Calculations on the Liᵢ–N_O center in wurtzite zinc monoxide (P6₃mc, hexagonal) (charge +1, spin 1/2, about Cs symmetry, nucleus: Zn with 3 O at 1.97 to 2.00 Å and 1 N at 1.98 Å, 1.98 Å from the atom with the most spin) with PBEsol on HSE06 geometries yield a quadrupole coupling constant of ⁶⁷Zn of 10.5 MHz and a local spin population from Voronoi analysis of 0.042 electrons.